Relaxed structures from a DFT study of interstitial C in Zn4SeS3 (P-43m)

They can include metastable forms and reference structures, such as a clean host or a free molecule. Learned potentials proposed many of the starting structures, and made any amorphous part.

A periodic cell (CS18Se6Zn24, charge -1, atomic moments summing to 0.6 μB), relaxed in r2SCAN with forces of up to 0.26 eV/Å left:
49
Lattice="-5.4591 -5.4591 5.4591 -5.4591 5.4591 5.4591 -5.4591 0 -10.9182" pbc="T T T"
Se -5.512 -0.031 -10.855
Zn -6.913 1.389 -6.89
S -8.206 -2.767 -5.551
Se -5.447 0.042 -5.482
S -8.231 2.686 -5.439
Zn -6.835 -1.475 -4.169
Zn -9.544 -4.003 -4.112
Zn -9.612 1.383 -4.036
Zn -12.302 3.884 -3.998
C -11.499 2.446 -2.966
S -8.145 -0.109 -2.815
S -10.959 -2.733 -2.745
S -2.718 0.033 -2.74
S -5.503 2.727 -2.737
S -10.019 2.536 -2.067
Zn -12.522 1.312 -1.721
Zn -6.791 -3.938 -1.429
Zn -9.544 -1.372 -1.434
Zn -4.073 -1.363 -1.441
Zn -6.932 1.378 -1.435
Zn -9.148 4.413 -1.256
Se -11.009 0.003 -0.104
S -8.203 -2.714 -0.02
Se -5.495 -0.011 -0.025
S -8.016 2.771 0.128
Zn -12.319 -1.399 1.345
Zn -9.538 1.392 1.256
Zn -9.532 -4.03 1.404
Zn -6.87 -1.411 1.398
Zn -4.095 1.369 1.399
Zn -6.754 4.08 1.51
S -13.521 0.181 2.64
S -5.48 -2.742 2.729
S -8.252 -0.028 2.676
S -2.76 -0.015 2.703
S -10.855 2.753 2.65
S -5.488 2.64 2.798
Zn -9.565 -1.398 4.039
Zn -6.856 -4.077 4.087
Zn -4.081 -1.383 4.054
Zn -6.964 1.34 4.066
Zn -4.159 3.983 4.144
S -8.251 -2.761 5.424
Se -10.956 0.018 5.431
S -8.277 2.724 5.39
Se -5.526 -0.034 5.466
Zn -6.93 -1.447 6.842
Zn -9.555 1.401 6.824
S -8.414 -0.19 8.113

A periodic cell (CS18Se6Zn24, charge +3, atomic moments summing to 0.7 μB), relaxed in r2SCAN with forces of up to 0.22 eV/Å left:
49
Lattice="-5.4591 -5.4591 5.4591 -5.4591 5.4591 5.4591 -5.4591 0 -10.9182" pbc="T T T"
S -8.151 0.014 -8.16
Zn -6.873 1.396 -6.851
S -8.22 -2.729 -5.45
Se -10.865 -0.023 -5.426
Se -5.44 0.069 -5.375
S -8.16 2.726 -5.432
Zn -6.554 -1.726 -4.341
Zn -9.748 1.657 -4.202
Zn -9.514 -4.077 -4.053
Zn -12.281 -1.38 -4.027
S -10.908 -2.755 -2.716
S -2.65 -0.01 -2.739
S -11.06 2.79 -2.733
S -8.494 0.376 -2.35
Zn -9.761 4.244 -1.577
Zn -5.957 1.473 -1.465
Zn -6.862 -4.087 -1.403
Zn -14.924 -1.369 -1.369
Zn -3.91 -1.448 -1.416
Zn -12.415 1.396 -1.432
C -7.965 1.501 -1.277
Zn -9.765 -1.588 -1.149
S -8.093 -2.683 -0.053
S -8.455 2.592 -0.136
Se -16.351 0.005 0.001
Se -11.043 0.012 0.035
Se -5.25 -0.073 0.068
Zn -1.464 -1.324 1.335
Zn -9.305 -4.06 1.35
Zn -6.806 -1.397 1.403
Zn -3.917 1.451 1.435
Zn -12.382 -1.421 1.455
Zn -9.688 1.168 1.596
Zn -6.521 4.258 1.615
S -10.626 -2.549 2.566
S -5.409 -2.715 2.707
S -8.059 0.052 2.707
S -13.653 -0.003 2.756
S -10.877 2.723 2.782
S -5.36 2.705 2.759
Zn -4.037 -1.371 4.032
Zn -6.774 -4.023 4.062
Zn -9.303 -1.324 4.095
Zn -6.769 1.418 4.093
Se -10.861 -0.01 5.385
S -8.094 -2.718 5.464
S -8.136 2.69 5.452
Zn -9.497 1.402 6.842
S -8.192 -0.013 8.164

A periodic cell (CS18Se6Zn24, charge +3, atomic moments summing to 0.7 μB), relaxed in r2SCAN with forces of up to 0.20 eV/Å left:
49
Lattice="-5.4591 -5.4591 5.4591 -5.4591 5.4591 5.4591 -5.4591 0 -10.9182" pbc="T T T"
Zn -6.843 -1.391 -9.487
Zn -6.879 1.38 -6.922
Se -5.393 0.022 -5.564
S -8.144 -2.684 -5.494
Se -10.908 -0.023 -5.467
S -8.202 2.68 -5.492
Se -10.836 5.425 -5.395
Zn -9.741 -3.717 -4.284
Zn -6.863 -1.275 -4.145
Zn -9.516 1.364 -4.082
S -5.332 -2.521 -2.834
S -2.608 0.015 -2.75
S -10.942 2.65 -2.756
S -10.949 -2.662 -2.697
S -8.198 -0.005 -2.744
S -5.394 2.55 -2.748
Zn -14.961 -1.401 -1.41
Zn -9.598 -1.273 -1.404
Zn -3.955 -1.284 -1.377
Zn -6.844 1.292 -1.399
Zn -12.399 1.355 -1.445
Zn -6.778 -3.195 -1.322
Zn -9.722 3.696 -1.166
Se -11.024 0.03 0.041
Se -5.425 -0.011 0.023
S -8.287 -2.522 0.123
S -8.19 2.555 0.051
Zn -12.088 -1.731 1.217
Zn -9.42 -4.174 1.349
Zn -4.04 1.383 1.402
Zn -6.829 -1.282 1.495
Zn -9.569 1.29 1.477
Zn -6.994 3.827 1.533
S -5.474 -2.716 2.736
S -2.719 -0.009 2.705
S -5.427 2.702 2.744
S -8.212 0.017 2.827
S -13.366 -0.315 2.978
Zn -9.364 -1.647 3.91
Zn -4.047 -1.361 4.032
Zn -6.768 -4.096 4.102
C -12.294 0.241 4.065
Zn -6.823 1.4 4.11
Se -11.047 -0.256 5.294
S -8.163 2.76 5.44
S -8.147 -2.776 5.473
Zn -6.874 -1.361 6.834
Zn -9.408 1.613 6.953
S -8.269 0 8.116

A periodic cell (CS18Se6Zn24, charge +4), relaxed in HSE06:
49
Lattice="-5.4591 -5.4591 5.4591 -5.4591 5.4591 5.4591 -5.4591 0 -10.9182" pbc="T T T"
Zn -6.951 1.457 -6.903
Se -5.352 0.155 -5.592
S -8.213 2.745 -5.452
Se -10.921 0.001 -5.392
S -7.946 -2.942 -5.072
Zn -9.966 -4.087 -4.098
Zn -6.806 -0.937 -4.126
Zn -9.507 1.427 -4.07
S -2.726 0.018 -2.755
S -11 -2.666 -2.727
S -8.205 0.07 -2.705
S -10.944 2.725 -2.746
Zn -12.155 1.159 -1.598
Zn -9.438 -1.484 -1.504
Zn -6.843 1.43 -1.398
Zn -3.717 -1.063 -1.051
Zn -6.822 -4.092 -0.971
Zn -9.84 3.674 -1.041
Se -10.803 -0.08 -0.092
Se -5.516 -0.002 0.01
S -8.22 -2.685 0.052
S -8.139 2.729 0.062
Zn -12.121 -1.572 1.201
Zn -9.295 1.163 1.262
Zn -6.87 -1.402 1.439
Zn -1.446 -1.421 1.412
Zn -4.093 1.442 1.361
Zn -9.511 -4.01 1.474
Zn -6.82 4.042 1.503
C -12.676 1.78 1.745
S -13.408 0.418 2.47
S -11.313 2.509 2.477
S -5.476 -2.752 2.724
S -2.726 0.029 2.684
S -10.928 -2.71 2.76
S -8.151 -0.013 2.801
S -5.448 2.692 2.759
Zn -4.408 -1.042 3.716
Zn -4.056 4.03 4.035
Zn -6.882 -4.025 4.058
Zn -9.497 -1.413 4.054
Zn -6.827 1.415 4.099
S -8.209 -2.744 5.437
Se -5.547 5.364 5.377
Se -10.847 -0.092 5.547
S -8.192 2.687 5.484
Zn -6.949 -1.397 6.813
Zn -9.523 1.413 6.888
S -8.234 -0.018 8.183

A periodic cell (CS18Se6Zn24, charge +3, net moment 1 μB), relaxed in HSE06 with forces of up to 0.14 eV/Å left:
49
Lattice="-5.4591 -5.4591 5.4591 -5.4591 5.4591 5.4591 -5.4591 0 -10.9182" pbc="T T T"
Zn -6.934 1.454 -6.89
Se -5.369 0.134 -5.561
S -8.201 2.743 -5.453
Se -10.929 0.013 -5.399
S -7.925 -2.973 -5.135
Zn -9.877 -4.083 -4.088
Zn -6.82 -1.024 -4.104
Zn -9.492 1.423 -4.071
S -2.717 0.01 -2.759
S -10.94 2.7 -2.751
S -10.988 -2.688 -2.729
S -8.2 0.055 -2.705
Zn -9.468 -1.463 -1.481
Zn -12.248 1.254 -1.48
Zn -6.846 1.432 -1.413
Zn -6.836 -4.083 -1.05
Zn -3.732 -1.083 -1.069
Zn -9.819 3.687 -1.071
Se -10.822 -0.062 -0.071
S -8.222 -2.695 0.038
Se -5.515 0.006 0.012
S -8.144 2.711 0.053
Zn -12.213 -1.465 1.29
Zn -6.886 -1.406 1.425
Zn -9.418 1.262 1.352
Zn -4.085 1.445 1.363
Zn -9.514 -4.007 1.464
Zn -6.823 4.033 1.471
C -12.643 1.744 1.72
S -13.386 0.35 2.458
S -11.246 2.485 2.463
S -5.475 -2.754 2.716
S -10.93 -2.711 2.741
S -2.721 0.025 2.684
S -8.161 -0.013 2.773
S -5.445 2.699 2.756
Zn -4.391 -1.062 3.732
Zn -9.5 -1.415 4.041
Zn -4.042 4.035 4.037
Zn -6.879 -4.028 4.06
Zn -6.838 1.404 4.072
S -8.202 -2.734 5.44
Se -5.532 5.383 5.383
Se -10.857 -0.075 5.528
S -8.176 2.69 5.484
Zn -6.931 -1.399 6.834
Zn -9.513 1.399 6.884
Zn -6.876 4.038 6.875
S -8.214 -0.011 8.184

A periodic cell (CS18Se6Zn24, charge +2), relaxed in HSE06 with forces of up to 0.12 eV/Å left:
49
Lattice="-5.4591 -5.4591 5.4591 -5.4591 5.4591 5.4591 -5.4591 0 -10.9182" pbc="T T T"
Se -5.461 0.002 -10.909
Zn -7.278 0.968 -6.497
S -8.127 -2.733 -5.486
Se -10.889 0 -5.485
Se -5.4 -0.012 -5.475
S -8.251 2.729 -5.435
Zn -9.338 -4.184 -4.156
Zn -6.772 -1.448 -4.065
Zn -9.584 1.403 -3.994
C -10.506 -3.043 -3.002
S -8.106 0.035 -2.795
S -2.722 -0.024 -2.741
S -10.922 2.756 -2.725
S -11.455 -2.174 -2.206
Zn -4.035 -1.402 -1.396
Zn -12.287 1.415 -1.441
Zn -6.794 1.435 -1.402
Zn -9.474 4.036 -1.431
Zn -9.021 -1.03 -1.035
S -8.108 -2.784 0.024
Se -10.899 0.015 0
Se -5.457 -0.019 -0.014
S -8.178 2.711 -0.026
Zn -9.487 -4.068 1.42
Zn -12.269 -1.458 1.392
Zn -6.815 -1.397 1.434
Zn -9.472 1.435 1.433
Zn -4.121 1.401 1.4
Zn -6.869 4.058 1.37
S -5.485 -2.759 2.74
S -10.888 -2.75 2.695
S -13.566 -0.059 2.713
S -2.806 -0.068 2.691
S -8.172 -0.011 2.724
S -10.886 2.716 2.74
S -5.481 2.734 2.707
Zn -6.863 -4.096 4.038
Zn -4.093 -1.497 4.049
Zn -9.546 -1.396 3.998
Zn -12.255 1.365 4.035
Zn -6.855 1.418 4.031
Zn -4.133 4.043 4.037
S -8.251 -2.781 5.404
Se -10.895 -0.023 5.455
S -8.175 2.719 5.453
Zn -7.307 -1.022 6.425
Zn -9.572 1.458 6.821
Zn -6.856 4.04 6.84
S -8.253 0.036 8.202

A periodic cell (CS18Se6Zn24, charge +1, net moment 1 μB), relaxed in HSE06 with forces of up to 0.30 eV/Å left:
49
Lattice="-5.4591 -5.4591 5.4591 -5.4591 5.4591 5.4591 -5.4591 0 -10.9182" pbc="T T T"
Zn -6.847 -1.392 -9.513
Zn -7.225 1.031 -6.528
S -8.113 -2.714 -5.481
Se -10.905 0.015 -5.457
Se -5.37 0 -5.479
S -8.271 2.736 -5.425
Se -10.898 -5.361 -5.348
Zn -6.762 -1.409 -4.071
Zn -9.29 -4.07 -4.015
Zn -9.556 1.401 -3.98
S -8.083 0.041 -2.788
S -11.756 -2.671 -2.666
C -10.169 -2.739 -2.73
S -2.718 -0.014 -2.724
S -10.927 2.745 -2.711
Zn -9.263 -1.404 -1.439
Zn -4.047 -1.411 -1.412
Zn -12.269 1.379 -1.4
Zn -6.813 1.433 -1.398
Zn -9.46 4.033 -1.441
Se -10.838 -0.077 -0.1
S -8.098 -2.759 0.019
Se -5.452 -0.004 -0.016
S -8.166 2.726 -0.01
Zn -12.24 -1.441 1.333
Zn -9.513 1.375 1.347
Zn -9.459 -4.045 1.407
Zn -6.847 -1.367 1.415
Zn -4.117 1.402 1.422
Zn -6.86 4.062 1.394
S -10.887 -2.746 2.689
S -13.525 -0.078 2.726
S -2.835 -0.087 2.728
S -8.186 0.014 2.717
S -10.878 2.703 2.711
S -5.521 -2.744 2.751
S -5.469 2.749 2.751
Zn -9.553 -1.384 3.99
Zn -6.87 1.422 4.047
Zn -6.868 -4.09 4.085
Zn -4.121 -1.506 4.085
Zn -12.254 1.379 4.054
Zn -4.149 4.106 4.107
S -8.273 -2.752 5.419
Se -10.892 -0.01 5.468
S -8.178 2.746 5.469
Zn -7.277 -1.04 6.538
Zn -9.578 1.483 6.847
S -8.296 0.084 8.233

A periodic cell (CS18Se6Zn24, net moment 2 μB), relaxed in HSE06 with forces of up to 0.17 eV/Å left:
49
Lattice="-5.4591 -5.4591 5.4591 -5.4591 5.4591 5.4591 -5.4591 0 -10.9182" pbc="T T T"
Zn -6.866 -1.37 -9.495
Zn -9.577 -1.496 -6.796
Zn -7.153 1.199 -6.664
S -8.077 -2.727 -5.513
Se -5.401 0.035 -5.514
Se -10.946 -0.027 -5.418
S -8.315 2.73 -5.39
Se -10.906 -5.36 -5.345
Zn -6.779 -1.381 -4.102
Zn -9.277 -4.037 -4.019
Zn -9.572 1.376 -3.981
S -8.072 0.058 -2.779
S -11.724 -2.694 -2.685
C -10.077 -2.738 -2.741
S -2.722 -0.023 -2.724
S -10.933 2.747 -2.718
Zn -9.249 -1.447 -1.456
Zn -4.062 -1.413 -1.41
Zn -12.267 1.352 -1.423
Zn -6.81 1.444 -1.407
Zn -9.475 4.063 -1.449
Se -10.83 -0.092 -0.11
Se -5.462 -0.003 -0.009
S -8.174 2.738 -0.016
S -8.069 -2.756 0.053
Zn -12.251 -1.45 1.309
Zn -9.529 1.372 1.332
Zn -9.462 -4.058 1.384
Zn -6.839 -1.363 1.439
Zn -4.106 1.399 1.419
Zn -6.853 4.057 1.396
S -10.885 -2.745 2.672
S -13.511 -0.085 2.711
S -2.865 -0.092 2.746
S -8.192 0.033 2.724
S -10.892 2.71 2.697
S -5.525 -2.738 2.775
S -5.472 2.741 2.761
Zn -9.561 -1.373 3.985
Zn -12.273 1.379 4.049
Zn -6.886 -4.086 4.103
Zn -6.862 1.404 4.085
Zn -4.145 4.114 4.124
S -8.313 -2.746 5.388
Se -10.896 -0.005 5.465
S -8.188 2.749 5.474
Zn -7.193 -1.213 6.69
Zn -9.585 1.48 6.859
S -8.32 0.091 8.226

A periodic cell (CS18Se6Zn24, charge -1, net moment 1 μB), relaxed in HSE06:
49
Lattice="-5.4591 -5.4591 5.4591 -5.4591 5.4591 5.4591 -5.4591 0 -10.9182" pbc="T T T"
C -8.142 0.828 -8.183
S -7.864 -0.853 -7.882
Zn -6.924 1.725 -6.968
Se -5.545 0.075 -5.579
S -8.191 -2.915 -5.367
S -8.196 2.874 -5.375
Zn -6.838 -1.418 -4.17
Zn -9.38 1.316 -4.12
Zn -9.576 -4.14 -3.972
S -10.794 -2.572 -2.767
S -2.811 -0.011 -2.767
S -10.805 2.538 -2.761
S -8.057 -0.01 -2.745
Zn -6.862 -4.034 -1.417
Zn -4.09 -1.418 -1.413
Zn -9.42 -1.33 -1.405
Zn -12.303 1.348 -1.407
Zn -6.785 1.401 -1.372
Zn -9.605 4.031 -1.41
S -8.179 -2.73 -0.008
Se -10.885 -0.013 0.012
Se -0.089 -0.025 0.043
S -8.195 2.731 -0.036
Se -5.379 0.022 0.05
Zn -9.581 -4.085 1.324
Zn -6.816 -1.421 1.364
Zn -9.497 1.416 1.375
Zn -6.911 4.097 1.363
Zn -12.306 -1.34 1.467
Zn -3.965 1.491 1.465
S -8.158 -0.01 2.649
S -5.557 -2.886 2.687
S -10.898 -2.725 2.713
S -10.923 2.724 2.685
S -5.511 2.829 2.688
S -13.668 -0.018 2.803
Zn -6.791 1.36 3.941
Zn -9.498 -1.364 3.991
Zn -6.972 -4.117 4.076
Zn -4.178 -1.726 4.122
Zn -4.104 4.088 4.074
S -8.213 2.591 5.325
S -8.184 -2.636 5.383
Se -10.933 -0.011 5.406
Se -5.372 -0.018 5.357
Zn -6.778 3.736 6.72
Zn -6.812 -1.365 6.789
Zn -9.517 1.35 6.827
S -8.184 -0.029 8.165

A periodic cell (CS18Se6Zn24, charge -2), relaxed in HSE06:
49
Lattice="-5.4591 -5.4591 5.4591 -5.4591 5.4591 5.4591 -5.4591 0 -10.9182" pbc="T T T"
Zn -6.7 -1.321 -9.295
S -8.219 0.049 -8.151
Zn -6.851 1.404 -6.843
S -8.205 -2.723 -5.512
S -8.295 2.659 -5.504
Se -5.495 -0.034 -5.438
Zn -9.509 -4.077 -4.146
Zn -9.609 1.266 -4.119
Zn -6.608 -1.708 -3.935
S -10.949 -2.785 -2.824
S -8.157 -0.084 -2.847
S -2.66 0.176 -2.782
S -5.526 2.69 -2.787
S -10.883 2.624 -2.649
Zn -9.457 -1.498 -1.54
Zn -12.448 1.33 -1.462
Zn -6.958 1.383 -1.466
Zn -9.544 3.997 -1.328
Zn -3.719 -0.972 -1.064
S -8.142 -2.837 -0.172
Se -11.049 -0.235 -0.246
Se -0.052 0.017 -0.028
Se -5.527 0.107 0.046
S -8.263 2.631 0.017
Zn -9.898 1.273 1.223
Zn -9.524 -4.008 1.299
Zn -12.4 -1.477 1.329
Zn -6.893 -1.5 1.283
Zn -6.94 4.049 1.353
Zn -4.14 1.465 1.471
C -11.1 2.296 2.4
S -8.321 -0.177 2.524
S -13.8 -0.16 2.629
S -5.441 -2.69 2.686
S -5.614 2.73 2.758
Zn -12.296 1.326 3.634
S -9.807 2.553 3.596
Zn -7.469 1.61 3.803
Zn -6.836 -3.936 4.043
Zn -9.599 -1.404 4.015
Zn -4.16 4.025 4.041
Zn -4.121 -1.346 4.101
Se -5.655 0.069 5.324
Se -11.027 -0.014 5.386
S -8.261 -2.729 5.457
S -8.008 2.841 5.781
Zn -9.585 1.426 6.735
Zn -6.88 -1.38 6.804
S -8.314 -0.061 8.12

A periodic cell (CS18Se6Zn24, charge +4), relaxed in DD-RSH-CAM:
49
Lattice="-5.4591 -5.4591 5.4591 -5.4591 5.4591 5.4591 -5.4591 0 -10.9182" pbc="T T T"
Zn -6.956 1.464 -6.903
Se -5.342 0.169 -5.609
Se -10.911 -0.011 -5.379
S -8.214 2.75 -5.445
S -7.943 -2.939 -5.07
Zn -9.968 -4.085 -4.104
Zn -6.796 -0.93 -4.135
Zn -9.507 1.43 -4.064
S -2.736 0.012 -2.766
S -11.004 -2.66 -2.727
S -8.2 0.072 -2.705
S -10.944 2.733 -2.749
Zn -12.161 1.171 -1.591
Zn -9.438 -1.481 -1.506
Zn -6.845 1.432 -1.392
Zn -3.731 -1.079 -1.066
Zn -9.826 3.687 -1.053
Zn -6.821 -4.091 -0.972
Se -10.798 -0.068 -0.091
Se -5.522 -0.015 0.005
S -8.222 -2.68 0.055
S -8.135 2.737 0.065
Zn -12.126 -1.553 1.208
Zn -9.296 1.175 1.276
Zn -6.87 -1.406 1.447
Zn -1.452 -1.428 1.406
Zn -4.095 1.429 1.356
Zn -9.518 -4.003 1.473
Zn -6.813 4.038 1.509
C -12.672 1.781 1.74
S -13.407 0.428 2.466
S -11.317 2.512 2.472
S -5.473 -2.76 2.729
S -2.723 0.025 2.684
S -10.935 -2.705 2.762
S -8.146 -0.012 2.808
S -5.443 2.681 2.762
Zn -4.395 -1.056 3.73
Zn -4.055 4.027 4.035
Zn -6.886 -4.036 4.051
Zn -9.496 -1.416 4.054
Zn -6.817 1.405 4.11
S -8.21 -2.754 5.435
Se -5.552 5.357 5.372
Se -10.847 -0.097 5.546
S -8.198 2.677 5.478
Zn -6.958 -1.398 6.814
Zn -9.525 1.407 6.886
S -8.236 -0.016 8.188

A periodic cell (CS18Se6Zn24, charge +3, net moment 1 μB), relaxed in DD-RSH-CAM with forces of up to 0.17 eV/Å left:
49
Lattice="-5.4591 -5.4591 5.4591 -5.4591 5.4591 5.4591 -5.4591 0 -10.9182" pbc="T T T"
Zn -6.937 1.459 -6.888
Se -5.359 0.144 -5.575
Se -10.922 0.004 -5.388
S -8.202 2.747 -5.448
S -7.926 -2.967 -5.129
Zn -9.878 -4.082 -4.091
Zn -6.815 -1.019 -4.109
Zn -9.493 1.426 -4.068
S -2.724 0.007 -2.768
S -10.941 2.706 -2.755
S -10.993 -2.684 -2.73
S -8.201 0.057 -2.703
Zn -9.466 -1.465 -1.485
Zn -12.251 1.262 -1.478
Zn -6.848 1.432 -1.409
Zn -6.834 -4.082 -1.051
Zn -3.746 -1.097 -1.085
Zn -9.803 3.699 -1.084
Se -10.819 -0.057 -0.073
S -8.225 -2.693 0.04
Se -5.523 -0.002 0.012
S -8.137 2.717 0.057
Zn -12.216 -1.457 1.294
Zn -6.888 -1.41 1.432
Zn -9.417 1.269 1.357
Zn -4.085 1.438 1.361
Zn -9.52 -4.001 1.464
Zn -6.817 4.032 1.475
C -12.644 1.748 1.721
S -13.39 0.358 2.461
S -11.251 2.491 2.464
S -5.471 -2.76 2.72
S -10.937 -2.706 2.745
S -2.715 0.023 2.683
S -8.157 -0.009 2.779
S -5.441 2.692 2.758
Zn -4.375 -1.075 3.746
Zn -9.497 -1.418 4.039
Zn -4.042 4.033 4.037
Zn -6.881 -4.035 4.053
Zn -6.831 1.4 4.081
S -8.201 -2.741 5.437
Se -5.536 5.377 5.378
Se -10.853 -0.082 5.526
S -8.184 2.682 5.478
Zn -6.938 -1.398 6.835
Zn -9.516 1.395 6.883
Zn -6.881 4.031 6.868
S -8.217 -0.008 8.188

A periodic cell (CS18Se6Zn24, charge +2), relaxed in DD-RSH-CAM:
49
Lattice="-5.4591 -5.4591 5.4591 -5.4591 5.4591 5.4591 -5.4591 0 -10.9182" pbc="T T T"
Zn -7.277 0.973 -6.506
S -8.126 -2.719 -5.481
Se -10.883 -0.003 -5.485
Se -5.395 -0.003 -5.486
Se -10.921 -5.448 -5.439
S -8.252 2.738 -5.438
Zn -9.329 -4.181 -4.157
Zn -6.76 -1.44 -4.068
Zn -9.586 1.413 -3.998
C -10.525 -3.022 -2.982
S -8.106 0.039 -2.809
S -2.723 -0.031 -2.741
S -10.924 2.762 -2.721
S -11.469 -2.157 -2.188
Zn -4.032 -1.409 -1.391
Zn -12.289 1.421 -1.436
Zn -6.792 1.432 -1.409
Zn -9.471 4.037 -1.43
Zn -9.021 -1.033 -1.046
S -8.111 -2.791 0.02
Se -10.9 0.015 -0.004
Se -5.461 -0.026 -0.018
S -8.182 2.701 -0.031
Zn -9.485 -4.072 1.419
Zn -12.27 -1.453 1.39
Zn -6.816 -1.406 1.431
Zn -9.474 1.427 1.435
Zn -4.127 1.401 1.396
Zn -6.874 4.052 1.365
S -10.889 -2.751 2.689
S -5.488 -2.764 2.742
S -13.563 -0.055 2.72
S -2.811 -0.067 2.681
S -8.17 -0.019 2.725
S -10.885 2.715 2.741
S -5.482 2.736 2.707
Zn -6.866 -4.102 4.039
Zn -4.094 -1.495 4.043
Zn -9.545 -1.404 3.998
Zn -12.248 1.361 4.041
Zn -6.849 1.412 4.029
Zn -4.138 4.05 4.04
S -8.249 -2.788 5.404
Se -10.887 -0.032 5.461
S -8.169 2.711 5.457
Zn -7.302 -1.026 6.426
Zn -9.57 1.455 6.827
Zn -6.857 4.041 6.838
S -8.249 0.036 8.21

A periodic cell (CS18Se6Zn24, charge +1, net moment 1 μB), relaxed in DD-RSH-CAM:
49
Lattice="-5.4591 -5.4591 5.4591 -5.4591 5.4591 5.4591 -5.4591 0 -10.9182" pbc="T T T"
Zn -6.853 -1.392 -9.509
Zn -7.236 1.023 -6.522
S -8.105 -2.708 -5.479
Se -10.907 0.008 -5.457
Se -5.37 0.006 -5.49
Se -10.898 -5.378 -5.353
S -8.273 2.741 -5.418
Zn -6.753 -1.404 -4.07
Zn -9.291 -4.088 -4.038
Zn -9.566 1.407 -3.981
S -8.08 0.054 -2.798
S -11.752 -2.662 -2.66
C -10.175 -2.736 -2.729
S -2.713 -0.018 -2.717
S -10.93 2.753 -2.708
Zn -9.256 -1.378 -1.423
Zn -4.049 -1.417 -1.41
Zn -12.272 1.379 -1.402
Zn -6.807 1.428 -1.394
Zn -9.457 4.035 -1.439
Se -10.84 -0.072 -0.101
S -8.097 -2.764 0.017
Se -5.442 -0.009 -0.009
S -8.17 2.717 -0.01
Zn -12.236 -1.442 1.327
Zn -9.456 -4.052 1.408
Zn -6.852 -1.363 1.409
Zn -9.513 1.366 1.351
Zn -4.114 1.41 1.424
Zn -6.863 4.064 1.386
S -10.891 -2.753 2.683
S -13.52 -0.079 2.722
S -2.845 -0.091 2.725
S -8.183 0.014 2.73
S -10.88 2.694 2.712
S -5.471 2.76 2.745
S -5.533 -2.737 2.752
Zn -9.558 -1.391 3.984
Zn -6.859 1.424 4.047
Zn -6.868 -4.089 4.09
Zn -4.124 -1.511 4.086
Zn -12.249 1.368 4.06
Zn -4.142 4.102 4.102
S -8.275 -2.749 5.415
Se -10.877 -0.017 5.474
S -8.174 2.74 5.47
Zn -7.285 -1.027 6.529
Zn -9.585 1.491 6.852
S -8.299 0.092 8.235

A periodic cell (CS18Se6Zn24, net moment 2 μB), relaxed in DD-RSH-CAM with forces of up to 0.24 eV/Å left:
49
Lattice="-5.4591 -5.4591 5.4591 -5.4591 5.4591 5.4591 -5.4591 0 -10.9182" pbc="T T T"
Zn -6.868 -1.369 -9.495
Zn -9.579 -1.501 -6.795
Zn -7.154 1.195 -6.661
S -8.072 -2.726 -5.513
Se -5.393 0.037 -5.517
Se -10.939 -0.029 -5.417
S -8.321 2.731 -5.389
Se -10.908 -5.357 -5.339
Zn -6.774 -1.379 -4.103
Zn -9.277 -4.043 -4.025
Zn -9.575 1.377 -3.978
S -8.069 0.06 -2.782
S -11.724 -2.693 -2.683
C -10.079 -2.738 -2.742
S -2.721 -0.026 -2.723
S -10.937 2.751 -2.716
Zn -9.248 -1.441 -1.451
Zn -9.473 4.062 -1.451
Zn -4.063 -1.415 -1.41
Zn -12.266 1.348 -1.424
Zn -6.809 1.445 -1.404
Se -10.829 -0.096 -0.114
Se -5.459 -0.003 -0.01
S -8.176 2.738 -0.014
S -8.068 -2.756 0.055
Zn -12.251 -1.453 1.302
Zn -9.532 1.371 1.33
Zn -9.46 -4.06 1.386
Zn -6.84 -1.357 1.44
Zn -4.104 1.399 1.42
Zn -6.852 4.056 1.396
S -10.887 -2.747 2.669
S -13.507 -0.088 2.709
S -2.87 -0.095 2.746
S -8.193 0.04 2.726
S -10.893 2.708 2.697
S -5.532 -2.738 2.776
S -5.469 2.743 2.762
Zn -9.563 -1.373 3.981
Zn -6.888 -4.09 4.105
Zn -12.274 1.378 4.05
Zn -6.857 1.404 4.086
Zn -4.147 4.117 4.126
S -8.316 -2.748 5.384
Se -10.893 -0.006 5.467
S -8.185 2.749 5.473
Zn -7.195 -1.21 6.687
Zn -9.587 1.486 6.858
S -8.325 0.094 8.227

A periodic cell (CS18Se6Zn24, charge -1, net moment 1 μB), relaxed in DD-RSH-CAM:
49
Lattice="-5.4591 -5.4591 5.4591 -5.4591 5.4591 5.4591 -5.4591 0 -10.9182" pbc="T T T"
C -8.14 0.827 -8.181
S -7.851 -0.848 -7.868
Zn -6.912 1.723 -6.956
Se -5.546 0.08 -5.581
S -8.194 -2.924 -5.362
S -8.197 2.879 -5.372
Zn -6.841 -1.419 -4.179
Zn -9.373 1.308 -4.124
Zn -9.582 -4.149 -3.965
S -10.789 -2.565 -2.768
S -2.816 -0.012 -2.768
S -10.802 2.528 -2.765
S -8.047 -0.01 -2.743
Zn -6.862 -4.03 -1.418
Zn -4.092 -1.421 -1.414
Zn -9.416 -1.324 -1.401
Zn -12.305 1.35 -1.409
Zn -6.782 1.404 -1.368
Zn -9.614 4.027 -1.414
S -8.18 -2.73 -0.006
Se -10.887 -0.011 0.013
Se -0.094 -0.026 0.043
S -8.198 2.733 -0.04
Se -5.378 0.019 0.052
Zn -9.581 -4.083 1.323
Zn -6.815 -1.424 1.366
Zn -9.498 1.418 1.375
Zn -6.913 4.102 1.356
Zn -12.303 -1.337 1.471
Zn -3.972 1.489 1.459
S -8.157 -0.009 2.646
S -5.562 -2.891 2.687
S -10.896 -2.726 2.714
S -10.927 2.728 2.68
S -5.512 2.834 2.683
S -13.669 -0.02 2.811
Zn -6.786 1.36 3.937
Zn -9.5 -1.359 3.99
Zn -6.978 -4.12 4.079
Zn -4.177 -1.73 4.124
Zn -4.105 4.088 4.073
S -8.215 2.589 5.318
S -8.187 -2.634 5.384
Se -10.932 -0.005 5.406
Se -5.371 -0.017 5.354
Zn -6.777 3.732 6.721
Zn -6.812 -1.365 6.789
Zn -9.513 1.355 6.829
S -8.184 -0.031 8.165
